crystal & space group & system & theory & remark & result \\
\hline
Sc4GeS3 & - & (100) film, about 8 Å thick, with In for the outermost Sc & GGA-PBEsol & - & E$_{vac}$ − E$_{F}$ 3.88 eV \\
Ni$_{2}$PdV$_{4}$ & Cmmm & - & r2SCAN+rVV10 & - & density of states within about 0.4 eV of the Fermi energy 1.021 states/eV per atom; energy relative to the composition-weighted average of V$_{4}$Ni$_{3}$ and V$_{4}$Pd$_{3}$ in their P6/mmm forms 6.917 meV/atom \\
TiNbO4 & I41md & - & r²SCAN & - & cell parameter a 6.679 Å; length of lattice vector c 6.002 Å; theoretical density 5.080 g/cm³; average nearest-neighbor distance ⟨d$_{NN}$⟩ 1.988 Å; shortest interatomic distance d$_{min}$ 1.984 Å \\
BaMgCu2 & P63/mmc & Mn substituting for Cu, 1 in 16 & r²SCAN & - & substitutional energy 0.61 eV \\
AgTlI2 & I4/mcm & (101) surface, 11.1 Å film & HSE & - & electron affinity 3.32 eV \\
Co5Ge3 & P63/mcm & - & GGA-PBEsol & - & magnetic moment per atom 0.34 μB/atom \\
(010)-oriented GeInTe$_{3}$ surface & P2$_{1}$/m & 4.2 Å thick film & HSE & doubtful: it includes the strain energy of another functional's geometry & E$_{surf}$ 0.15 J/m^2 \\
CaGeRhSi$_{2}$ & I4mm & - & r²SCAN & - & density of states within about 0.4 eV of the Fermi energy 0.358 states/eV per atom \\
Mg$_{3}$Sr$_{4}$ & Cmmm & magnesium-site silver (Ag$_{Mg}$), on 1 of 12 sublattice sites & HSE & - & density of states within about 0.4 eV of the Fermi energy 0.882 states/eV per atom \\
(11$\bar{2}$0)-oriented CaCl$_{6}$CsSb surface & P312 & 10.5 Å thick film & GGA-PBEsol & - & calculated direct band gap 3.156 eV \\
La2Ru2Ga2C & C2/m & (010) surface, 10.6 Å film & r2SCAN+SOC & - & E$_{vac}$ − E$_{F}$ 3.53 eV \\
(100)-oriented Fe$_{4}$Ge$_{2}$Lu surface & P4$_{2}$/mnm & 3.5 Å thick film & GGA-PBEsol & - & E$_{vac}$ − E$_{F}$ 4.45 eV \\
Ag9Cu & P4/m & - & DFT-LDA & doubtful: it includes the strain energy of another functional's geometry & formation energy from the elements 0.06 eV per atom \\
K2NiF4-type K2CoF4 & I4/mmm & - & DFT-LDA & - & density of states within about 0.2 eV of the Fermi energy 0.638 states/eV per atom; DOS spin polarization near E$_{F}$ -97.20 %; maximum local spin moment 2.632 μB \\
AlIn$_{2}$MgSr & I$\bar{4}$m2 & - & r²SCAN & - & density of states within about 0.4 eV of the Fermi energy 0.244 states/eV per atom \\
Cr$_{2}$CuPt$_{9}$ & P4/mmm & chromium-site titanium (Ti$_{Cr}$), on 1 of 8 sublattice sites & MACE-MPA-0 (machine-learned potential) & - & substitutional energy -2.50 eV \\